Q: What does PBEsol give for tetragonal YFe2Al2 [I4/mmm, tetragonal]?
A: The transverse speed of sound in a polycrystal is 2.893 km/s and the elastic Debye temperature is 384.0 K.

Q: What does r2SCAN give for orthorhombic ScCuAlSn [Pmmm, orthorhombic]?
A: The transverse speed of sound in a polycrystal is 3.148 km/s and the elastic Debye temperature is 398.1 K.

Task: estimate the PBEsol result for orthorhombic SbInO3 [Pnma, orthorhombic].
Answer: transverse speed of sound in a polycrystal 2.794 km/s and elastic Debye temperature 392.6 K

Q: What does PBEsol give for orthorhombic ZrSi [Cmmm, orthorhombic] (keeping the TiSi lattice)?
A: The transverse speed of sound in a polycrystal is 3.904 km/s and the elastic Debye temperature is 538.2 K.

Task: estimate the SOGGA result for orthorhombic ScIn2YN4 [Pmm2, orthorhombic].
Answer: transverse speed of sound in a polycrystal 2.570 km/s and elastic Debye temperature 345.3 K

Q: What does r2SCAN give for tetragonal Pd2Ge [P4/nmm, tetragonal]?
A: The transverse speed of sound in a polycrystal is 2.054 km/s and the elastic Debye temperature is 276.7 K.

Q: What does r2SCAN give for orthorhombic ordered GaAs0.5P0.5 [Pmc21, orthorhombic]?
A: The transverse speed of sound in a polycrystal is 3.308 km/s and the elastic Debye temperature is 392.7 K.

Task: estimate the r2SCAN result for orthorhombic YGa [Cmcm, orthorhombic].
Answer: transverse speed of sound in a polycrystal 2.985 km/s and elastic Debye temperature 341.4 K

Q: What does PET-MAD-S 1.6 (machine-learned potential) give for orthorhombic In2Au4SbBi [Cmme, orthorhombic]?
A: The transverse speed of sound in a polycrystal is 0.948 km/s and the elastic Debye temperature is 112.1 K.

Q: What does r2SCAN give for Mn2PtNiN [P4/mmm] (at 10 GPa)?
A: The transverse speed of sound in a polycrystal is 3.188 km/s and the elastic Debye temperature is 470.2 K.

Q: What does PBEsol give for PdAg [P21/m]?
A: The transverse speed of sound in a polycrystal is 2.047 km/s and the elastic Debye temperature is 275.0 K.

Q: What does r2SCAN give for ZrCoNi6 [P4/mmm]?
A: The transverse speed of sound in a polycrystal is 2.982 km/s and the elastic Debye temperature is 436.9 K.

Q: What does PBEsol give for Sr2Ir [C2/m]?
A: The transverse speed of sound in a polycrystal is 1.496 km/s and the elastic Debye temperature is 159.4 K.

Q: What does r2SCAN give for NiAs-type CrS [P63/mmc] (on the lattice of TiS)?
A: The transverse speed of sound in a polycrystal is 3.375 km/s and the elastic Debye temperature is 438.8 K.

Q: What does SOGGA11 give for orthorhombic InAl3PSb3 [Pmm2, orthorhombic]?
A: The transverse speed of sound in a polycrystal is 2.029 km/s and the elastic Debye temperature is 223.2 K.

Task: estimate the Stillinger-Weber (force field) result for orthorhombic Zn2Cd2S2SeTe [Aem2, orthorhombic].
Answer: transverse speed of sound in a polycrystal 2.533 km/s and elastic Debye temperature 287.4 K